Computed values

An iridium interstitial defect (Irᵢ) in wurtzite GaN (P6₃mc) (charge +2, spin 1/2, about Cs symmetry, nucleus: Ga with 4 N at 1.90 to 1.92 Å, 3.49 Å from the atom with the most spin) was studied in PBEsol on HSE06 geometries (remark: this charge is never the stable one), where its CQ(⁶⁹Ga) equals 23.9 MHz and its atomic spin population (Voronoi partitioning) equals 0.014 electrons.